Computed values

According to DFT-r2SCAN, N at a vacancy trap on the Ta sublattice of Ta2AlC (#194) (N next to 3 Al and 1 Ta) has a vibrational energy ħω of N in the fixed host (lowest of three modes) of 60 meV, a vibrational energy ħω of N in the fixed host (middle of three modes) of 83 meV and a vibrational energy ħω of N in the fixed host (highest of three modes) of 83 meV.